Calculated properties

| Crystal | Space group | Case | Theory | Result |
|---|---|---|---|---|
| HfSc7As4 | I-42m | - | MS-B86bl | reflectance at 589 nm 40.04 %; refractive index at 589 nm 2.914; extinction coefficient at 589 nm 2.030; refractive index at 193 nm 1.556; extinction coefficient at 193 nm 2.304 |
| Co-Al compound CoAl₃ | #136 | (100) facet, 12.4-Å-thick slab | r2SCAN meta-GGA | surface energy 2.07 J/m2 |
| InGa₂Al₃Sb₄P₂ | #1 | - | PET-OMAD-S+D3(BJ) (machine-learned potential) | longitudinal speed of sound in a polycrystal 4.529 km/s; transverse speed of sound in a polycrystal 2.437 km/s; elastic Debye temperature 275.1 K |
| La₂NTe | #66 | Br dopant on a Te site, 1 in every 8 substituted | DFT (PBEsol) | substitution energy -0.19 eV |
| Au₂Ga₂Sb (gold gallium antimonide) | #194 | neutral Au on the Sb site, 30 atoms per supercell | r2SCAN meta-GGA | density of states within about 0.4 eV of the Fermi level 0.334 states/eV per atom |
| Mg₆Se₄TeS | #8 | - | HSE12 | calculated band gap 3.05 eV |
| Mn3FeNi12 | Cmmm | neutral H interstitial, 32-atom cell | DFT (PBEsol) | density of states within about 0.4 eV of the Fermi level 0.924 states/eV per atom; spin polarisation near the Fermi level 2.97 %; net spin moment of the cell 38.08 μB; largest spin moment on one atom 3.141 μB |
| Np-Pd compound NpPd₃ | #194 | (0001) facet, 7.1-Å-thick slab | DFT (PBEsol) | net magnetic moment 0.86 μB/atom |